{"formula": "NaLiCr2F8", "sg": "Immm", "case": "+0.8% biaxial strain in the (100) plane", "xc": "PBEsol", "maximum spin magnetic moment on a single atom [μB]": 2.320, "ΔE vs. the undeformed cell [meV atom⁻¹]": 0.469, "mean in-plane normal stress in the tension-positive convention [GPa]": 0.744}
{"formula": "MgP2SnS6", "case": "sheet, -1.6% biaxial strain in its plane", "xc": "PET-MAD-S 1.6 (machine-learned potential)", "ΔE vs. the undeformed cell [meV atom⁻¹]": 3.934, "average in-plane stress (tensile positive) [N/m]": -1.140}
{"formula": "Fe4O3S3", "sg": "R32, #155", "xc": "PBE", "remark": "not the ground state; doubtful: the run may have ended in a false, metastable or unconverged electronic or spin state", "DOS within ~0.2 eV of E_F [states/eV per atom]": 0.865, "spin polarization near the Fermi level [%]": -6.41, "maximum spin magnetic moment on a single atom [μB]": 3.345}
{"formula": "In2GaAlO6", "sg": "P-6m2", "case": "+1.6% uniaxial strain along [0001]", "xc": "PBEsol+D3(BJ)", "calculated smallest valence-to-conduction band gap at the same k-point [eV]": 1.708}
{"formula": "Zn3SSeTe", "sg": "Cm, #8", "case": "uniaxial ε_[010] = -2.4%, ε_⊥ = 0", "xc": "HSE06@PBE", "calculated VBM–CBM gap [eV]": 1.82}
{"formula": "B3 AlP", "case": "+0.8% (001) biaxial strain", "xc": "GW (G₀W₀@PBE)", "calculated VBM–CBM gap [eV]": 2.25, "lab value": "unstrained AlP (zincblende, F-43m): band gap 2.42 eV (300 K, indirect)"}
{"formula": "orthorhombic NaTaO3", "sg": "Pnma, #62", "case": "+1% uniaxial deformation along [001]", "xc": "PBE", "remark": "without LO-TO splitting", "highest phonon wavenumber at q = 0 (without LO–TO splitting) [cm-1]": 913}
{"formula": "ordered Hf0.25Zr0.75O2", "sg": "P-4m2, #115", "case": "+1% (001) biaxial strain", "xc": "PBE", "calculated VBM–CBM gap [eV]": 3.91}
{"formula": "PdCoGeSi", "sg": "Pm, #6", "xc": "PBE", "DOS within ~0.2 eV of E_F [states/eV per atom]": 0.323}
{"formula": "L12 FeNi3", "sg": "Pm-3m", "case": "+1.5% uniaxial strain along [111]", "xc": "MACE-MPA-0 (machine-learned potential)", "ΔE vs. the undeformed cell [meV atom⁻¹]": 2.495, "uniaxial stress (+ tensile, − compressive) [GPa]": 4.749}
{"formula": "GeS", "case": "nanosheet", "xc": "HSE06@PBE", "calculated smallest valence-to-conduction band gap at the same k-point [eV]": 2.602}
{"formula": "ZrTl", "sg": "P4/nmm, #129", "case": "lattice parameters set to ZrAg values", "xc": "r2SCAN", "mean distance to the closest neighbouring atom [Å]": 2.934, "average of the 14 shortest interatomic distances from the Tl site [Å]": 3.178}